DFT results

[ωB97M-V//ωB97X-D3(BJ)] gaseous FeBr2(CO)2, name: dibromodicarbonyliron: Fe 3d component of the MO hosting the attached electron after geometry relaxation of the anion = 62 %, C 2p component of the MO hosting the attached electron after geometry relaxation of the anion = 15 %, Br 4p component of the MO hosting the attached electron after geometry relaxation of the anion = 12 %, O 2p component of the MO hosting the attached electron after geometry relaxation of the anion = 9 %, rms radius of the added electron's orbital at the anion equilibrium geometry = 1.6 Å
[ωB97M-V//ωB97X-D3(BJ)] gaseous Fe(allyl)2, name: bis(allyl)iron (remark: a ground state's spin is unsure): Fe 3d component of the MO hosting the attached electron after geometry relaxation of the anion = 66 %, C 2p component of the MO hosting the attached electron after geometry relaxation of the anion = 21 %, Fe 4s component of the MO hosting the attached electron after geometry relaxation of the anion = 10 %, rms radius of the added electron's orbital at the anion equilibrium geometry = 1.5 Å
[ωB97M-V//ωB97X-D3(BJ)] gaseous FeI2(CO), name: carbonyldiiodoiron: Fe 3d component of the MO hosting the attached electron after geometry relaxation of the anion = 60 %, I 5p component of the MO hosting the attached electron after geometry relaxation of the anion = 15 %, C 2p component of the MO hosting the attached electron after geometry relaxation of the anion = 13 %, O 2p component of the MO hosting the attached electron after geometry relaxation of the anion = 9 %, rms radius of the added electron's orbital at the anion equilibrium geometry = 1.8 Å
[ωB97M-V//ωB97X-D3(BJ)] gaseous FeCl3, name: iron trichloride: Fe 3d component of the MO hosting the attached electron after geometry relaxation of the anion = 90 %, Fe 4s component of the MO hosting the attached electron after geometry relaxation of the anion = 8 %, rms radius of the added electron's orbital at the anion equilibrium geometry = 0.9 Å
[ωB97M-V//ωB97X-D3(BJ)] gaseous FeH(CO)3, name: tricarbonylhydridoiron (remark: a ground state's spin is unsure): Fe 3d component of the MO hosting the attached electron after geometry relaxation of the anion = 42 %, C 2p component of the MO hosting the attached electron after geometry relaxation of the anion = 26 %, O 2p component of the MO hosting the attached electron after geometry relaxation of the anion = 17 %, H 1s component of the MO hosting the attached electron after geometry relaxation of the anion = 8 %, rms radius of the added electron's orbital at the anion equilibrium geometry = 1.8 Å
[ωB97M-V//ωB97X-D3(BJ)] gaseous FeF2(CO)3, name: tricarbonyldifluoroiron (remark: a ground state's spin is unsure): Fe 3d component of the MO hosting the attached electron after geometry relaxation of the anion = 69 %, C 2s component of the MO hosting the attached electron after geometry relaxation of the anion = 10 %, C 2p component of the MO hosting the attached electron after geometry relaxation of the anion = 8 %, F 2p component of the MO hosting the attached electron after geometry relaxation of the anion = 7 %, rms radius of the added electron's orbital at the anion equilibrium geometry = 1.2 Å
[ωB97M-V//ωB97X-D3(BJ)] gaseous FeH(CO)4, name: tetracarbonylhydridoiron: Fe 3d component of the MO hosting the attached electron after geometry relaxation of the anion = 54 %, C 2p component of the MO hosting the attached electron after geometry relaxation of the anion = 22 %, O 2p component of the MO hosting the attached electron after geometry relaxation of the anion = 16 %, C 2s component of the MO hosting the attached electron after geometry relaxation of the anion = 4 %, rms radius of the added electron's orbital at the anion equilibrium geometry = 1.6 Å